DFT results

intermetallic Zr2MoCu (Fm-3m); DFT (PBEsol); N(E) within ~0.4 eV of E_F: 0.719 states/eV per atom
intermetallic Zr5GaSn3 (P6_3/mcm), arsenic dopant on a tin site (As_Sn), on 1 of 12 sublattice sites; DFT-LDA; N(E) within ~0.4 eV of E_F: 0.625 states/eV per atom
intermetallic Ni2AgIn (P-3m1); DFT-LDA; N(E) within ~0.4 eV of E_F: 0.896 states/eV per atom
Co3PtAl4 (P4/mmm), Si substituting for Al, 1 in 16; BEEF-vdW; N(E) within ~0.4 eV of E_F: 0.487 states/eV per atom
intermetallic VCuAl (P4/nmm); HSE06 hybrid DFT; N(E) within ~0.4 eV of E_F: 0.373 states/eV per atom
calcium iridate (P6_322), sulfur dopant on an oxygen site (S_O), on 1 of 18 sublattice sites; BLYP; N(E) within ~0.4 eV of E_F: 0.424 states/eV per atom
intermetallic MgSc2Hf (P4/mmm); DFT (PBEsol); N(E) within ~0.4 eV of E_F: 1.080 states/eV per atom
NiAs-type SnCu (P63/mmc); DFT (PBEsol); N(E) within ~0.4 eV of E_F: 0.340 states/eV per atom
A15 V3Si (Pm-3n); r2SCAN meta-GGA; N(E) within ~0.4 eV of E_F: 1.184 states/eV per atom
La2PTe (R-3m); DFT-LDA; N(E) within ~0.4 eV of E_F: 0.389 states/eV per atom
Ru2Al3 (I4/mmm), Cr substituting for Al (next to 6 Al and 8 Ru), 1 in 15; DFT (PBEsol); N(E) within ~0.4 eV of E_F: 0.432 states/eV per atom; spin polarisation in the vicinity of the Fermi level: 21.99 %; total spin magnetic moment of the cell: 1.752 μB; largest single-site spin moment (m_max): 1.777 μB
TaSnS2Se2 (P-3m1), neutral tin on the tantalum site (Sn_Ta), cell size N_atoms = 24; TM; N(E) within ~0.4 eV of E_F: 0.264 states/eV per atom
intermetallic Y2Cu2Ga (C2/m); DFT (PBEsol) (remark: doubtful: the average over energy may be far from the value at the Fermi level itself, and can even change the other way); N(E) within ~0.4 eV of E_F: 0.762 states/eV per atom
CoZnSb (F-43m), Sn substituting for Sb, 1 in 8; rMS-RPBEl; N(E) within ~0.4 eV of E_F: 0.717 states/eV per atom
intermetallic Fe15Ni (Pm-3m); r2SCAN meta-GGA; N(E) within ~0.4 eV of E_F: 0.647 states/eV per atom; spin polarisation in the vicinity of the Fermi level: -56.08 %; largest single-site spin moment (m_max): 2.829 μB
MoSi2-type Ti2Pd (I4/mmm), lanthanum dopant on a titanium site (La_Ti), dopant: La, 10%; HLE17; N(E) within ~0.4 eV of E_F: 1.130 states/eV per atom
Sc3MoN4 (scandium molybdenum nitride) (P2/c), sulfur dopant on a nitrogen site (S_N) (next to 1 Mo and 5 Sc), on 1 of 16 sublattice sites; HSE06 hybrid DFT; N(E) within ~0.4 eV of E_F: 0.118 states/eV per atom
NbW2MoB4 (niobium tungsten molybdenum boride) (Amm2); DFT (PBEsol) (remark: doubtful: the average over energy may be far from the value at the Fermi level itself, and can even change the other way); N(E) within ~0.4 eV of E_F: 0.375 states/eV per atom
K3Ta2PbO9 (potassium tantalum lead oxide) (P-3m1), neutral vacancy on the potassium sublattice (V_K) (site 2 of 2), cell size N_atoms = 30; TM; N(E) within ~0.4 eV of E_F: 0.544 states/eV per atom
ScFe2CP (Cmcm), zirconium dopant on a scandium site (Zr_Sc), on 1 of 6 sublattice sites; r2SCAN meta-GGA; N(E) within ~0.4 eV of E_F: 0.500 states/eV per atom
TiNi4Au (F-43m), neutral H interstitial, 24-atom cell; HSE06 hybrid DFT; N(E) within ~0.4 eV of E_F: 0.444 states/eV per atom
Ti3AgS6 (titanium silver sulfide) (P-31c); r2SCAN+SOC; N(E) within ~0.4 eV of E_F: 0.460 states/eV per atom
intermetallic Sr2AuBi (P4/mmm); GAM; N(E) within ~0.4 eV of E_F: 0.401 states/eV per atom
intermetallic Zr2AuAl2 (P4/mbm), silver dopant on a gold site (Ag_Au), on 1 of 8 sublattice sites; N12; N(E) within ~0.4 eV of E_F: 0.453 states/eV per atom
intermetallic Sc2Rh4ZnGa (P4/mmm); HSE06 hybrid DFT; N(E) within ~0.4 eV of E_F: 0.244 states/eV per atom
BiSbAs2 (R3m); HSE06+D3(BJ); N(E) within ~0.4 eV of E_F: 0.179 states/eV per atom
δ′-dititanium nitride (I4_1/amd); LAK; N(E) within ~0.4 eV of E_F: 0.476 states/eV per atom
intermetallic Mg2CoAl3 (P6_3/mmc), neutral magnesium on the cobalt site (Mg_Co), cell size N_atoms = 36; WC; N(E) within ~0.4 eV of E_F: 0.421 states/eV per atom
NbW4MoC6 (niobium tungsten molybdenum carbide) (P-6m2); SG4; N(E) within ~0.4 eV of E_F: 0.284 states/eV per atom
Sr2Pt6BP (R-3m), neutral vacancy on the strontium sublattice (V_Sr), cell size N_atoms = 30; AM05; N(E) within ~0.4 eV of E_F: 0.345 states/eV per atom
BaCaCuO3 (barium calcium copper oxide) (P-1), potassium dopant on a barium site (K_Ba), on 1 of 6 sublattice sites; DFT (PBEsol); N(E) within ~0.4 eV of E_F: 0.105 states/eV per atom
AlB3P2As2 (P3m1), sulfur dopant on a phosphorus site (S_P) (site 1 of 2), on 1 of 8 sublattice sites; HSE06 hybrid DFT; N(E) within ~0.4 eV of E_F: 0.105 states/eV per atom